Q: What does MACE-MPA-0 (machine-learned potential) give for Co2NiAg in R3m?
A: The K0 is 154 GPa.

Q: What does PBE+D3(BJ) give for bismuth oxytelluride in I4/mmm?
A: The K0 is 77 GPa.

Q: What does SevenNet-l3i5 (machine-learned potential) give for BaSrHfTiO6 in F-43m?
A: The K0 is 162 GPa.

Measurements on Si (Ia-3) find a bulk modulus of 117 GPa (Si-III (bc8), pressure derivative fixed at 5, compression).
Q: What does DFT (PBEsol) give for silicon in Ia-3?
A: The K0 is 90 GPa.